HSE06 ΔSCF on r2SCAN+rVV10 geometries predicts that a surface N atom (bonded to 2 Si, and to C of the adsorbate; 0.3 Å below the adsorbate-free surface's top heavy atom) beside intact adsorbed Ru(EtCp)2 on bare β-Si3N4(0001) (coverage 0.67 per nm²) (remark: its lab check passed, but had no case like this; the surface is metastable, as it has a lower form; partly dissociated, with a bond stretched by over 18%) has a N 1s BE (vs. E_vac of the adsorbate-free surface, one-point calibration to experiment) of 402.90 eV and a binding energy offset of the nitrogen 1s photoemission peak from the substrate's own peak of 0.24 eV.